First-principles data

Q: What does HSE06 hybrid DFT give for a N$_\text{i}$ center in wurtzite BeO in P6$_{3}$mc (charge -1)?
A: The distance from N to O (the nearest O) is 1.39 Å, the stretching force constant between N and O (the nearest O) is 39.0 eV/Å², the distance from N to Be (the 2 nearest Be) is 1.57 Å, the stretching force constant between N and Be (the 2 nearest Be) is 16.5 eV/Å², the distance from N to Be (the 3rd nearest Be) is 1.66 Å and the stretching force constant between N and Be (the 3rd nearest Be) is 8.6 eV/Å².